According to HSE06, the (110) face of AlHfNTi₂ [Cmcm, #63] (11.9 Å slab) has a calculated band gap of 0.0 eV.
At the HSE06 level, the (11-20) surface of AgInSeTe [R3m] (4.4 Å film) shows a calculated band gap of 2.5 eV.
According to DD-r2SCANH, AgBC₄N₂P₂ [Cmm2, #35] has a calculated band gap of 5.8 eV.
At the HISS+SOC level, the (112̄0) face of PbSe₂Sn₂Te [P3m1, #156] (8.6 Å slab) shows a calculated band gap of 1.3 eV.
At the rSCAN level, As₄Ga₂SiZn [I4̄2m, #121] shows a calculated band gap of 1.2 eV.
At the HSE06 level, the (112̄0) face of Al₂InPSb₂ [P3m1, #156] (10.7 Å slab) shows a calculated band gap of 1.1 eV.
At the PBEsol level, La₂Pd₂Pt [Immm, #71] shows a calculated band gap of 0.0 eV.
According to LDA+U, CdO₃Zn₂ [Cmc2₁, #36] has a calculated band gap of 0.5 eV.